Computed values

Q: What does PBEsol give for Al4As3P (P-43m, cubic)?
A: The formation energy is -0.47 eV/atom.

As measured, LaIn3 (Pm-3m) has a formation enthalpy of -209 kJ/mol (AuCu3 type, 298 K, calorimetry).
Task: estimate the PBE result for LaIn3 (Pm-3m, cubic).
Answer: formation energy -0.49 eV/atom

Task: estimate the r2SCAN result for a neutral Te vacancy (site 4 of 4) in ZrMoTe4 (P21/m) (24-atom cell, from the pure elements) (remark: doubtful: it includes the strain energy of another functional's geometry).
Answer: E_form 1.85 eV

Task: estimate the PBEsol result for CoNiSi2 (P21).
Answer: formation energy -0.64 eV/atom

Task: estimate the MACE-MPA-0 (machine-learned potential) result for SnSiO4 (C2).
Answer: bulk modulus K 35 GPa

Task: estimate the PBE result for FeCo2Ni (R3m, rhombohedral).
Answer: volume per atom 11.1 Å³/atom

Q: What does SevenNet-0 (machine-learned potential) give for TaNbAsP (Imm2, orthorhombic)?
A: The Hill-averaged shear modulus G_H is 60.49 GPa, the isotropic Young's modulus in the Voigt–Reuss–Hill (VRH) scheme is 162.2 GPa, the Poisson's ratio (Voigt–Reuss–Hill average) is 0.340, the longitudinal acoustic velocity (polycrystalline average) is 5.202 km s⁻¹, the polycrystalline transverse sound velocity is 2.559 km s⁻¹ and the Θ_D (elastic) is 332.3 K.

Task: estimate the HSE06 result for a neutral Bi(Te) center in a sheet of Bi2Te2Se (under -1% of biaxial strain in its plane, 35-atom cell).
Answer: calculated maximum bandgap in the neighbourhood of the Fermi energy 1.037 eV and calculated HOMO-LUMO energy gap ΔE_HL 0.274 eV

Task: estimate the r2SCAN result for Ni3RhCu2Al2 (Fmm2, orthorhombic) (remark: doubtful: it includes the strain energy of another functional's geometry).
Answer: energy of mixing ΔE_mix (reference states: Ni2CuAl and Rh2CuAl, both in space group Pmm2) 20.80 meV per atom

Task: estimate the PBEsol result for Ge5Si7 (P3m1, trigonal).
Answer: bulk modulus K 84 GPa

Experimentally, GaAs (F-43m) has an ionisation energy of 5.47 eV (vacuum-cleaved surface).
Q: What does PBEsol give for the (10-10) surface of wurtzite GaAs (P63mc) (10.3 Å film)?
A: The IP is 4.87 eV.

Q: What does PBE+D3 give for a sheet of AlB3N4?
A: The average in-plane Young's modulus of the sheet is 185.9 N/m.

Task: estimate the PBEsol+D3 result for the (0001) surface of α-quartz GeO2 (P3121) (9.4 Å film).
Answer: IP 8.00 eV

Task: estimate the HSE06 result for a neutral N vacancy in Ge3N4 (I-43d) (28-atom cell) (remark: doubtful).
Answer: calculated maximum bandgap in the neighbourhood of the Fermi energy 1.653 eV and total magnetic moment per cell 1 μB

Q: What does LDA give for the (001) surface of rock-salt PbSe (Fm-3m) (15.3 Å film) (remark: doubtful: it includes the strain energy of another functional's geometry)?
A: The surface energy per unit area is 0.33 J/m^2.

Q: What does PBEsol give for orthorhombic iron tetraboride(0 1 0) (7.9 Å film) (remark: doubtful)?
A: The average DOS within approximately ±0.2 eV of the Fermi level is 0.368 states/eV per atom.